Q: What does PET-OMat-S (machine-learned potential) give for Ru5Ni (P4/mmm) (remark: without LO-TO splitting)?
A: The highest Γ-point phonon frequency is 243 cm-1.

Q: What does PET-MAD-S 1.6 (machine-learned potential) give for TiAl2 (P6222) (remark: without LO-TO splitting)?
A: The highest Γ-point phonon frequency is 364 cm-1.

Task: estimate the PBEsol result for PbHg2TeSSe (P21) (on the lattice of CdHg2TeSSe) (remark: without LO-TO splitting).
Answer: highest Γ-point phonon frequency 309 cm-1

Q: What does r2SCAN+rVV10 give for Zr3S2Se4 (P-3m1) (remark: without LO-TO splitting)?
A: The highest Γ-point phonon frequency is 327 cm-1.